AlNi (Pm-3m), step along [001] on the (110) surface, unreconstructed single-layer step, vicinal (430) surface, terrace width 14.2 Å, second most stable edge termination in PBEsol at mid-range chemical potentials, lowest-coordinated atom Ni (CN 8), deficit of 0.5 Al atoms per period relative to bulk and terraces by RPBE on rescaled PBEsol geometries (remark: such dipoles came out smaller than the few measured ones) -> step dipole per period along the edge (positive values lower the work function) 0.132 D